Calculated properties

HfZrTi2O8 (space group Cmm2) by GW (G0W0@PBEsol) => calculated band gap 3.90 eV
Hg2ZnSe3 (space group C2) by SevenNet-0+D3(BJ) (machine-learned potential) (remark: without LO-TO splitting) => highest zone-center phonon frequency 219 cm⁻¹
HfTiSi2O8 (space group Immm) by B3LYP => calculated band gap 3.28 eV
SiCO4 (space group Cmmm), at 4 GPa by PBE+D3(BJ) => longest distance from O to its first shell of neighbours 1.672 Å, change in volume -5.188 %
TaNb7P8 (space group Fmm2) by revTPSS => volume 15.7 Å³ per atom
Au2ZnSnSe4 (space group Aem2) by PBEsol => formation energy -0.16 eV per atom
trigonal Te (space group P3121), +2% uniaxial strain along [11-20], other dimensions held by r2SCAN => calculated band gap 0.15 eV [experiment: unstrained Te (P3121): band gap 0.32 eV (298 K)]
LuScTa2O8 (space group P2) by PBEsol (remark: doubtful) => hole mass (harmonic mean over directions) 2.901 m_e
Cu2PbO2 (space group C2/c), (001) in-plane biaxial strain of -2.25%, no out-of-plane cell relaxation by revPBE+D3(BJ) => mean electron effective mass 0.39 electron masses
GaAlP2 (space group R3m), at 3 GPa by PBEsol => lowest optical phonon at the zone centre (negative if imaginary) 82.88 cm⁻¹
layered lithium nickel oxide (space group R-3m) by PBEsol => density of states within about 0.4 eV of the Fermi level 0.545 states/eV per atom, spin polarisation near the Fermi level 90.09 %, largest spin moment on one atom 0.745 μB
Ga2AlSb3 (space group Imm2), +3% uniaxial strain along [100], other dimensions held by PBE => mean distance to the nearest neighbour 2.705 Å, shortest distance from Al to its first shell of neighbours 2.711 Å, longest distance from Al to its first shell of neighbours 2.734 Å
SnGe (space group C2/m), ε_biax = +1.5% in the (001) plane by PBEsol (remark: without LO-TO splitting) => highest zone-center phonon frequency 159 cm⁻¹
aluminum nitride, (0001) in-plane biaxial strain of +1.5%, no out-of-plane cell relaxation by HSE06@PBE => calculated smallest direct gap 5.033 eV [experiment: unstrained AlN (wurtzite, P63mc): band gap 6.2 eV (300 K, direct)]
sodium antimony disulfide (space group R-3m) by rev-vdW-DF2 (remark: without LO-TO splitting) => highest zone-center phonon frequency 253 cm⁻¹
L12 MnNi3 (space group Pm-3m), +1% uniaxial strain parallel to [111] by MEAM (force field) => energy relative to the unstrained cell 0.825 meV/atom, uniaxial stress, positive in tension 2.337 GPa